Computed values

Calculations on the iron silicide Fe₅Si₃ in P6₃/mcm, #193 with r2SCAN meta-GGA yield a Bader volume averaged over Fe sites of 11.0 Å3 and a Bader volume averaged over Si sites of 12.0 Å3.

With r²SCAN+rVV10, we obtain for C₁₈H₂₀B₂F₆MnN₁₂Sb in P-1, #2 a Bader volume averaged over Mn sites of 7.7 Å3, a Bader volume averaged over Sb sites of 8.2 Å3, a Bader volume averaged over B sites of 1.9 Å3, a Bader volume averaged over C sites of 11.1 Å3, a Bader volume averaged over N sites of 10.9 Å3 and a Bader volume averaged over H sites of 6.7 Å3.

Calculations on Ag₂(NO₃)Cl in Pnma, #62 with r2SCAN meta-GGA yield a Bader volume averaged over Ag sites of 18.6 Å3, a Bader volume averaged over N sites of 5.4 Å3, a Bader volume averaged over Cl sites of 24.0 Å3 and a Bader volume averaged over O sites of 12.5 Å3.

With r2SCAN meta-GGA, we obtain for Ba₇Ru₄O₁₅Cl₂ in R-3m, #166 a Bader volume averaged over Ba sites of 23.8 Å3, a Bader volume averaged over Ru sites of 10.1 Å3, a Bader volume averaged over O sites of 13.2 Å3 and a Bader volume averaged over Cl sites of 37.5 Å3.

With r2SCAN meta-GGA, we obtain for Ac₃O₄At in P4/mmm, #123 a Bader volume averaged over Ac sites of 24.3 Å3, a Bader volume averaged over O sites of 16.1 Å3 and a Bader volume averaged over At sites of 52.6 Å3.

Calculations on the Ti-Pd-Bi compound Ti₆PdBi₂ in P-62m, #189 with r2SCAN meta-GGA yield a Bader volume averaged over Ti sites of 13.6 Å3, a Bader volume averaged over Pd sites of 26.4 Å3 and a Bader volume averaged over Bi sites of 31.5 Å3.

With r2SCAN meta-GGA, we obtain for the iridium copper boride Ir₄Cu₂B₃ in Amm2, #38 a Bader volume averaged over Ir sites of 15.3 Å3, a Bader volume averaged over Cu sites of 10.9 Å3 and a Bader volume averaged over B sites of 6.0 Å3.

With r2SCAN meta-GGA, we obtain for the scandium nickel phosphide ScNi₃P₂ in C2/m, #12 a Bader volume averaged over Sc sites of 10.3 Å3, a Bader volume averaged over Ni sites of 11.1 Å3 and a Bader volume averaged over P sites of 15.6 Å3.

Calculations on SmSbTe in P4/nmm, #129 with r²SCAN+rVV10 yield a Bader volume averaged over Sm sites of 19.3 Å3, a Bader volume averaged over Sb sites of 30.3 Å3 and a Bader volume averaged over Te sites of 37.0 Å3.

With r2SCAN meta-GGA, we obtain for AgCrTiS4 in P2/m a Bader volume averaged over Ag sites of 18.2 Å3, a Bader volume averaged over Cr sites of 9.5 Å3, a Bader volume averaged over Ti sites of 8.8 Å3 and a Bader volume averaged over S sites of 24.0 Å3.

Calculations on the bismuth zinc oxide Bi₂ZnO₄ in C2/m, #12 with r2SCAN meta-GGA yield a Bader volume averaged over Bi sites of 20.8 Å3, a Bader volume averaged over Zn sites of 9.4 Å3 and a Bader volume averaged over O sites of 13.6 Å3.

With r2SCAN meta-GGA, we obtain for the Ca-Au-Ga compound Ca₂Au₃Ga₂ in C2/m, #12 a Bader volume averaged over Ca sites of 14.1 Å3, a Bader volume averaged over Au sites of 26.3 Å3 and a Bader volume averaged over Ga sites of 19.5 Å3.

With r2SCAN meta-GGA, we obtain for the Ba-Zn-Al compound BaZn₃Al₃ in P2₁/m, #11 a Bader volume averaged over Ba sites of 28.4 Å3, a Bader volume averaged over Zn sites of 23.1 Å3 and a Bader volume averaged over Al sites of 15.9 Å3.

With r2SCAN meta-GGA, we obtain for the Mg-Ag compound Mg₃Ag₅ in Cmmm, #65 a Bader volume averaged over Mg sites of 6.2 Å3 and a Bader volume averaged over Ag sites of 24.7 Å3.

Calculations on SiP₄H₈ in P2₁/c, #14 with r²SCAN+rVV10 yield a Bader volume averaged over Si sites of 9.3 Å3, a Bader volume averaged over P sites of 25.0 Å3 and a Bader volume averaged over H sites of 10.0 Å3.

Calculations on K₂HAt in Pnma, #62 with r²SCAN+rVV10 yield a Bader volume averaged over K sites of 23.2 Å3, a Bader volume averaged over H sites of 18.9 Å3 and a Bader volume averaged over At sites of 64.2 Å3.

Calculations on Nb4GaC2N in P-6m2 with r2SCAN meta-GGA yield a Bader volume averaged over Nb sites of 12.4 Å3, a Bader volume averaged over Ga sites of 19.9 Å3, a Bader volume averaged over C sites of 11.0 Å3 and a Bader volume averaged over N sites of 11.9 Å3.

With r2SCAN meta-GGA, we obtain for Ta4PtC2 in Cmcm a Bader volume averaged over Ta sites of 13.0 Å3, a Bader volume averaged over Pt sites of 22.6 Å3 and a Bader volume averaged over C sites of 11.8 Å3.

Calculations on Hf₄GeC₃ in P6₃/mmc, #194 with r2SCAN meta-GGA yield a Bader volume averaged over Hf sites of 12.0 Å3, a Bader volume averaged over Ge sites of 23.3 Å3 and a Bader volume averaged over C sites of 14.0 Å3.

With r2SCAN meta-GGA, we obtain for the yttrium chromium nitride Y₂CrN₃ in Immm, #71 a Bader volume averaged over Y sites of 12.7 Å3, a Bader volume averaged over Cr sites of 11.2 Å3 and a Bader volume averaged over N sites of 13.7 Å3.

With r2SCAN meta-GGA, we obtain for the Y-Pd-Pt compound Y₂PdPt₂ in P4/mbm, #127 a Bader volume averaged over Y sites of 14.3 Å3, a Bader volume averaged over Pd sites of 24.3 Å3 and a Bader volume averaged over Pt sites of 25.4 Å3.

Calculations on Cu₃MnSe₂S₂ in Cmm2, #35 with r2SCAN meta-GGA yield a Bader volume averaged over Cu sites of 14.0 Å3, a Bader volume averaged over Mn sites of 10.3 Å3, a Bader volume averaged over Se sites of 30.5 Å3 and a Bader volume averaged over S sites of 26.7 Å3.

With r²SCAN+rVV10, we obtain for the yttrium iridium telluride Y₅Ir₂Te₂ in Cmce, #64 a Bader volume averaged over Y sites of 16.4 Å3, a Bader volume averaged over Ir sites of 33.5 Å3 and a Bader volume averaged over Te sites of 41.6 Å3.

With r2SCAN meta-GGA, we obtain for the V-Pd compound V₃Pd₄ in P6/mmm, #191 a Bader volume averaged over V sites of 10.4 Å3 and a Bader volume averaged over Pd sites of 16.8 Å3.

Calculations on the palladium sulfide Pd₃S in I-4, #82 with r2SCAN meta-GGA yield a Bader volume averaged over Pd sites of 15.4 Å3 and a Bader volume averaged over S sites of 13.8 Å3.

With r2SCAN meta-GGA, we obtain for the Y-Ru-Ir-Ga compound YRuIrGa₂ in I-4m2, #119 a Bader volume averaged over Y sites of 15.5 Å3, a Bader volume averaged over Ru sites of 20.3 Å3, a Bader volume averaged over Ir sites of 23.2 Å3 and a Bader volume averaged over Ga sites of 15.1 Å3.

Calculations on Pb₂Fe(CN)₆ in P-3, #147 with r²SCAN+rVV10 yield a Bader volume averaged over Pb sites of 25.2 Å3, a Bader volume averaged over Fe sites of 7.8 Å3, a Bader volume averaged over C sites of 10.1 Å3 and a Bader volume averaged over N sites of 18.7 Å3.

With r2SCAN meta-GGA, we obtain for ordered Mg₀.₇₅Zn₀.₂₅O in P4/mmm, #123 a Bader volume averaged over Mg sites of 4.5 Å3, a Bader volume averaged over Zn sites of 8.4 Å3 and a Bader volume averaged over O sites of 13.4 Å3.

Calculations on the Mo-Ru-Ga compound MoRu₃Ga₂ in P4/mmm, #123 with r2SCAN meta-GGA yield a Bader volume averaged over Mo sites of 13.1 Å3, a Bader volume averaged over Ru sites of 16.1 Å3 and a Bader volume averaged over Ga sites of 10.9 Å3.

With r2SCAN meta-GGA, we obtain for Bi₆O₇Cl₃F in Pnma, #62 a Bader volume averaged over Bi sites of 19.0 Å3, a Bader volume averaged over O sites of 12.9 Å3, a Bader volume averaged over Cl sites of 28.0 Å3 and a Bader volume averaged over F sites of 13.9 Å3.

With r2SCAN meta-GGA, we obtain for Sc₄GaGeN₂ in P-6m2, #187 a Bader volume averaged over Sc sites of 10.4 Å3, a Bader volume averaged over Ga sites of 27.3 Å3, a Bader volume averaged over Ge sites of 26.1 Å3 and a Bader volume averaged over N sites of 14.6 Å3.

With r²SCAN+rVV10, we obtain for C₈H₈Cl₂CoN₄ in I4₁22, #98 a Bader volume averaged over Co sites of 9.7 Å3, a Bader volume averaged over C sites of 10.0 Å3, a Bader volume averaged over N sites of 13.1 Å3, a Bader volume averaged over H sites of 5.5 Å3 and a Bader volume averaged over Cl sites of 32.5 Å3.